* 3C-silicon carbide, Ni$_\text{Si}$ defect, charge -1, 3 unpaired electrons, no free-carrier scattering: PBEsol (partly with r2SCAN force constants) + T-matrix and Boltzmann transport (remark: the same calculation in r2SCAN missed its lab check on dopants that give free carriers; the defect's scattering is probably a little low; leaves out scattering by the defect's spin or reorientation; may not be converged in the phonon mesh; from a small supercell, whose images affect the defect strongly) critical defect concentration for a 10% drop in κ$_{L}$ at room temperature 3.9e+18 cm^-3, critical defect concentration for a 50% drop in κ$_{L}$ at room temperature 8.8e+19 cm^-3